Simulation summary

Task: estimate the r²SCAN result for ThTeF2 (space group #59) (under uniaxial strain of -2.4% in the [001] direction, other dimensions fixed).
Answer: strain-induced change in total energy 4.852 meV per atom and uniaxial stress σ (positive in tension) -3.382 GPa